DFT results

We ran r²SCAN on LaRhAu$_2$ [I4/mmm, no. 139] and found that its formation energy is -0.62 eV/atom.
When KAlSiS4 [I-4] is calculated with r2SCAN+rVV10, the average volume per atom is 25.5 Å3/atom.
We ran r²SCAN on V$_2$MoCr [R-3m, no. 166] and found that its PDOS(E$_F$) of vanadium 3d orbitals per eV per atom of V is 0.65, its PDOS(E$_F$) of molybdenum 4d orbitals per eV per atom of Mo is 0.48 and its PDOS(E$_F$) of chromium 3d orbitals per eV per atom of Cr is 0.78.
When LaCuP [P6$_3$/mmc, no. 194] is calculated with r²SCAN, the 11 component of the elastic stiffness tensor in Voigt notation is 206 GPa, the 12 component of the elastic stiffness tensor in Voigt notation is 62.8 GPa, the 13 component of the elastic stiffness tensor in Voigt notation is 56.1 GPa, the 33 component of the elastic stiffness tensor in Voigt notation is 165 GPa and the 44 component of the elastic stiffness tensor in Voigt notation is 66.6 GPa.